Calculations on an In atom (neighbours O at 2.13, 2.13, 2.18, 2.20, 2.21 and 2.64 Å; nearest metal Ga at 3.04 Å) in a-InGaO (In:Ga = 1:5) (defect-free, quenched sample 2) with r2SCAN ΔSCF (remark: not checked against measurements; a learned potential made the glass) yield a ΔEB(In 3d) with respect to the pristine-film In average of 0.38 eV.

With HSE06 ΔSCF on r2SCAN geometries, we obtain for an In atom (neighbours O at 2.02, 2.03, 2.09 and 2.16 Å; nearest metal In at 3.23 Å; 2.1 Å from the defect) at an O vacancy (charge +2; the missing O was bonded to 3 In; nearest metals In at 2.1 Å, In at 2.2 Å, In at 2.3 Å, In at 3.2 Å and In at 3.3 Å) in a-In–Ga–Zn–O with cation ratio In:Ga:Zn = 3:1:1 (remark: not checked against measurements; a learned potential made the glass; without the cell's charged background, about 0.2 eV higher per unit of positive charge) a ΔEB(In 3d) with respect to the pristine-film In average of 0.49 eV.

With HSE06 ΔSCF on r2SCAN geometries, we obtain for an In atom (neighbours O at 2.04, 2.09, 2.09 and 2.52 Å; H at 1.75 Å; nearest metal Zn at 3.05 Å; 1.75 Å from the defect) at an O vacancy holding two H (charge 0; as two H on metals; the missing O was bonded to 1 In, 1 Ga and 1 Zn; nearest metals Ga at 2.0 Å, Zn at 2.2 Å, In at 2.2 Å, Ga at 3.0 Å and Zn at 3.7 Å) in InGaZnO₄ in a low-density amorphous state at 4.75 g/cm³ (remark: not checked against measurements; a learned potential made the glass) a ΔEB(In 3d) with respect to the pristine-film In average of 0.07 eV.

With LAK ΔSCF on r2SCAN geometries, we obtain for an In atom (neighbours O at 2.13, 2.16, 2.17, 2.19 and 2.34 Å; H at 1.89 Å; nearest metal Ga at 3.24 Å; 1.89 Å from the defect) at interstitial H (charge -1; as H on metal; nearest metals In at 1.9 Å, In at 2.0 Å, Ga at 2.8 Å, Ga at 3.2 Å and In at 3.4 Å) in a-InGaO (In:Ga = 3:1) (remark: not checked against measurements; a learned potential made the glass; usually not the lowest form at this charge; without the cell's charged background, about 0.2 eV higher per unit of positive charge) a ΔEB(In 3d) with respect to the pristine-film In average of -0.56 eV.

With LAK ΔSCF on r2SCAN geometries, we obtain for a metal with a share of the trapped electrons at interstitial H (charge -1; with two electrons trapped on metals) in amorphous In-Ga-Zn oxide (In:Ga:Zn = 10:1:1) (remark: not checked against measurements; a learned potential made the glass; without the cell's charged background, about 0.2 eV higher per unit of positive charge; most sites may ionize in a larger cell; some sites aren't minima in HSE06; most sites include a lasting rearrangement of the glass; most sites are probably less stable than at charge +1) a ΔEB(In 3d) relative to the In average in the defect-free film (mean of 23 sites where the atom is In) of -0.38 eV, an In 3d CLS (min. of 23 In sites, site BE minus average In BE in the defect-free film) of -1.01 eV, an In 3d binding energy minus its mean over In atoms in the defect-free film, highest of 23 sites where the atom in question is In of -0.08 eV, an In 3d XPS binding-energy shift from the element's average in the defect-free film (mean over the 7 sites 3-fold coordinated by O) of -0.47 eV and an In 3d XPS binding-energy shift from the element's average in the defect-free film (mean over the 14 sites 4-fold coordinated by O) of -0.31 eV.

With LAK ΔSCF on r2SCAN geometries, we obtain for a metal with a share of the trapped electrons at interstitial H (charge -1; with two electrons trapped on metals) in amorphous In₂O₃ (remark: not checked against measurements; a learned potential made the glass; without the cell's charged background, about 0.2 eV higher per unit of positive charge; most sites may ionize in a larger cell; some sites aren't minima in HSE06; most sites include a lasting rearrangement of the glass; most sites are probably less stable than at charge +1) a ΔEB(In 3d) relative to the In average in the defect-free film (mean of 29 sites where the atom is In) of -0.36 eV, an In 3d CLS (min. of 29 In sites, site BE minus average In BE in the defect-free film) of -0.84 eV, an In 3d binding energy minus its mean over In atoms in the defect-free film, highest of 29 sites where the atom in question is In of 0.05 eV, an In 3d XPS binding-energy shift from the element's average in the defect-free film (mean over the 4 sites 3-fold coordinated by O) of -0.42 eV, an In 3d XPS binding-energy shift from the element's average in the defect-free film (mean over the 20 sites 4-fold coordinated by O) of -0.34 eV and an In 3d XPS binding-energy shift from the element's average in the defect-free film (mean over the 5 sites 5-fold coordinated by O) of -0.40 eV.

Calculations on an In atom (neighbours O at 2.00, 2.02, 2.10 and 2.14 Å; nearest metal In at 3.19 Å) in amorphous In-Ga oxide (In:Ga = 1:1) (defect-free, quenched sample 4) with r2SCAN ΔSCF (remark: not checked against measurements; a learned potential made the glass) yield a ΔEB(In 3d) with respect to the pristine-film In average of -0.44 eV.

With LAK ΔSCF on r2SCAN geometries, we obtain for an In atom (with a share of the trapped electrons; neighbours O at 2.07, 2.17 and 2.18 Å; nearest metal In at 2.97 Å; 4.15 Å from the defect) at interstitial H (charge -1; as a hydroxyl; nearest metals Zn at 2.4 Å, Zn at 2.5 Å, In at 2.6 Å, In at 2.8 Å and In at 3.0 Å) in a-In–Ga–Zn–O with cation ratio In:Ga:Zn = 2:1:1 (remark: not checked against measurements; a learned potential made the glass; metals trap two of the electrons, and in HSE06 such forms are almost never as stable as charge +1; without the cell's charged background, about 0.2 eV higher per unit of positive charge) a ΔEB(In 3d) with respect to the pristine-film In average of -0.40 eV.

Calculations on an In atom (with a share of the trapped electrons; neighbours O at 2.16, 2.22, 2.26, 2.26 and 2.34 Å; nearest metal Zn at 3.12 Å; 5.85 Å from the defect) at interstitial H (charge -1; as a hydroxyl; nearest metals In at 2.6 Å, In at 2.7 Å, In at 2.8 Å, In at 2.9 Å and In at 2.9 Å) in a-InZnO (In:Zn = 5:1) with r2SCAN ΔSCF (remark: not checked against measurements; a learned potential made the glass; it may ionize in a larger cell; metals trap two of the electrons, and in HSE06 such forms are almost never as stable as charge +1; includes a lasting rearrangement of the glass; without the cell's charged background, about 0.2 eV higher per unit of positive charge) yield a ΔEB(In 3d) with respect to the pristine-film In average of -0.52 eV.

Calculations on an In atom (with a share of the trapped electrons; neighbours O at 2.13, 2.13 and 2.26 Å; nearest metal In at 2.81 Å; 1.49 Å from the defect) at an O vacancy (charge 0; the missing O was bonded to 3 In; nearest metals In at 1.5 Å, In at 2.1 Å, In at 2.5 Å, Zn at 2.8 Å and Zn at 3.3 Å) in a-In–Ga–Zn–O with cation ratio In:Ga:Zn = 4:2:3 with r2SCAN ΔSCF (remark: not checked against measurements; a learned potential made the glass) yield a ΔEB(In 3d) with respect to the pristine-film In average of 0.03 eV.

Calculations on an In atom (with a share of the trapped electrons; neighbours O at 2.24, 2.24, 2.26, 2.26 and 2.30 Å; nearest metal In at 3.07 Å; 1.87 Å from the defect) at an O vacancy (charge 0; the missing O was bonded to 3 In; nearest metals In at 1.3 Å, In at 1.9 Å, In at 2.6 Å, In at 3.6 Å and Zn at 3.8 Å) in a-In–Ga–Zn–O with cation ratio In:Ga:Zn = 3:1:2 with LAK ΔSCF on r2SCAN geometries (remark: not checked against measurements; a learned potential made the glass) yield a ΔEB(In 3d) with respect to the pristine-film In average of -0.22 eV.

Calculations on an In atom (with a share of the trapped electrons; neighbours O at 2.09, 2.22, 2.28 and 2.34 Å; nearest metal In at 2.88 Å; 2.95 Å from the defect) at interstitial H (charge -1; as a hydroxyl; nearest metals Zn at 2.3 Å, Zn at 2.3 Å, Zn at 2.4 Å, Zn at 2.5 Å and Zn at 2.7 Å) in a-InZnO (In:Zn = 1:3) with HSE06 ΔSCF on r2SCAN geometries (remark: not checked against measurements; a learned potential made the glass; it may ionize in a larger cell; metals trap two of the electrons, and in HSE06 such forms are almost never as stable as charge +1; includes a lasting rearrangement of the glass; without the cell's charged background, about 0.2 eV higher per unit of positive charge) yield a ΔEB(In 3d) with respect to the pristine-film In average of -0.27 eV.

With LAK ΔSCF on r2SCAN geometries, we obtain for an In atom (neighbours O at 2.16, 2.18, 2.32, 2.33 and 2.38 Å; H at 1.75 Å; nearest metal In at 3.20 Å; 1.75 Å from the defect) at interstitial H (charge -1; as H on metal; nearest metals In at 1.7 Å, In at 2.1 Å, In at 3.1 Å, Ga at 3.2 Å and Ga at 3.4 Å) in amorphous In-Ga-Zn oxide (In:Ga:Zn = 4:1:1) (remark: not checked against measurements; a learned potential made the glass; usually not the lowest form at this charge; without the cell's charged background, about 0.2 eV higher per unit of positive charge) a ΔEB(In 3d) with respect to the pristine-film In average of 0.05 eV.

Calculations on an In atom (with a share of the trapped electrons; neighbours O at 2.13, 2.20, 2.22, 2.28 and 2.59 Å; nearest metal In at 2.87 Å; 2.07 Å from the defect) at an O vacancy (charge 0; the missing O was bonded to 2 In and 2 Ga; nearest metals In at 2.1 Å, In at 2.1 Å, Ga at 2.1 Å, Ga at 2.4 Å and In at 3.5 Å) in a-In–Ga–Zn–O with cation ratio In:Ga:Zn = 3:2:1 with LAK ΔSCF on r2SCAN geometries (remark: not checked against measurements; a learned potential made the glass) yield a ΔEB(In 3d) with respect to the pristine-film In average of -0.50 eV.

Calculations on an In atom (neighbours O at 2.08, 2.18, 2.22 and 2.24 Å; H at 1.80 Å; nearest metal Zn at 3.00 Å; 1.8 Å from the defect) at an O vacancy holding two H (charge 0; as two H on metals; the missing O was bonded to 2 In and 1 Zn; nearest metals Zn at 1.9 Å, In at 2.0 Å, In at 2.1 Å, In at 3.1 Å and In at 3.4 Å) in amorphous In-Zn oxide (In:Zn = 1:1) with HSE06 ΔSCF on r2SCAN geometries (remark: not checked against measurements; a learned potential made the glass; includes a lasting rearrangement of the glass) yield a ΔEB(In 3d) with respect to the pristine-film In average of 0.18 eV.